DFT results

tetragonal In₅As₂Sb₃ in I4̄m2 | PBE | theoretical band gap 0.00 eV [expt.: InAs0.4Sb0.6 (alloy, F-43m): optical gap = 0.1 eV (298 K, approximate composition of gap minimum; may be raised by Moss-Burstein shift, optical absorption)]
HfOS in P213, neutral Hf vacancy, 24-atom cell | PBEsol | average outward movement of the atoms coordinating the defect site 0.131 angstrom | largest displacement of a host atom 0.153 angstrom
orthorhombic Zr₃HfO₈ in Pmm2, neutral O vacancy defect (site 3 of 6), 24-atom host supercell, chemical potentials taken from the elemental phases | PBE | formation energy E_f 5.78 eV
rhombohedral Sn₂IrCuIn₂ in R3̄m, (112̄0) facet, 6.7 Å thick film | PBE | theoretical band gap 0.00 eV
monoclinic NiPtTi₂Si₂ in P2₁/m, (010) facet, 7.4 Å thick film | PBEsol | E_vac − EF 4.63 eV
AlBN2, (11-20) film, about 7 Å thick, with Sb for the outermost N | PBE | theoretical minimum direct energy gap 1.376 eV
rhombohedral Ga₅PAs₄ in R3m, (112̄0) facet, 8.1 Å thick film | r2SCAN (remark: doubtful: it includes the strain energy of another functional's geometry) | γ_surf 0.72 J/m^2
hexagonal MoNbB₄ in P6/mmm, neutral Mo vacancy defect, periodic cell with 24 atoms | PBEsol | density of electronic states g(E) within roughly 0.4 eV on either side of the Fermi level 0.325 states/eV per atom
trigonal AlGaN₂ in P3m1, (112̄0) facet, 9.4 Å thick film | PBEsol | ionization potential (IP) 5.87 eV
P-gold(I) bromide, 2D slab, 3L | HSE06@PBE | CBM depth below vacuum 3.22 eV
monoclinic PtHfS₂Se₂ in Pm | LDA | theoretical widest band gap in the vicinity of the Fermi level 0.536 eV | theoretical gap between the highest occupied and lowest unoccupied levels 0.536 eV
tetragonal lithium scandate in P4₁2₁2, (001) facet, 9.9 Å thick film | HSE06 | ionization potential (IP) 5.94 eV
TiNbGeSi3 in C2, (100) surface, 4.2 Å film | PBE | E_vac − EF 4.45 eV
Sn₂Pb₂SeS₅, 2D slab | PBE (remark: doubtful) | CBM depth below vacuum 6.39 eV
trigonal GaInSbAs in P3m1 | PBEsol | average volume per atom 28.5 Å3/atom
WMo2 in Cmcm, (001) surface, 6.7 Å film | LDA (remark: doubtful: it includes the strain energy of another functional's geometry) | γ_surf 3.60 J/m^2